| compound | symmetry | method | result |
|---|---|---|---|
| RbPu(SO4)2 | No. 13 | r2SCAN+U | formation enthalpy -2.28 eV atom⁻¹ |
| Ba2MnNbO6 | No. 62 | r2SCAN+U | magnetization M 0.00 μ_B/atom |